triclinic magnesium gallium vanadium oxide Mg₇GaV₈O₁₆ (P-1)
functional: r2SCANh
ρ: 4.83 g/cm3
signed distance to the hull of all other phases (positive above): 105 meV per atom

schiavinatoite (NbBO₄)
functional: r2SCAN meta-GGA
ρ: 5.23 g/cm3
signed distance to the hull of all other phases (positive above): -46 meV per atom
cohesive energy per atom: 6.76 eV atom⁻¹
experiment: density 5.27 g/cm³ (zircon type, X-ray density)

Cs2SrTe2 (Ibam), no spin
functional: r2SCAN meta-GGA
ρ: 3.71 g/cm3
cohesive energy per atom: 3.02 eV atom⁻¹

C2Te2F6 (P21/c)
functional: r2SCAN+rVV10
ρ: 3.63 g/cm3
signed distance to the hull of all other phases (positive above): 409 meV per atom
cohesive energy per atom: 3.87 eV atom⁻¹